a-SiO2 (4.1 OH/nm²), reaction [C2H5O]* + MoF6 → F* + [C2H5O]MoF5 at a full inhibitor layer of ethanol (bound by EtOH + OH* → C2H5O* + H2O; 3.4 per nm²), 1.45 nm² supercell
functional: HSE06-D3(BJ)//r2SCAN+rVV10
remark: not checked against measurements; one patch of a glass that a learned potential made; the slab has a lower form
E_TS relative to the separated reactants: 0.61 eV
E_a from the adsorbed state: 1.02 eV
reaction energy before product desorption, relative to the separated reactants: -1.10 eV
ΔE_r for non-interacting reactants going to non-interacting products: -0.46 eV